Within DFT-r2SCAN, a (100) film of PdAu4In (about 9 Å thick (on the ordered crystal's own axes)) is found to have a computed energy band gap of 0.00 eV.

A neutral Al-on-Au antisite (12-fold site) in Al3Au7 in P6_3mc, No. 186 (40-atom cell) was studied in DFT-HSE06, where its DOS within ~0.4 eV of E_F equals 0.252 states/eV per atom.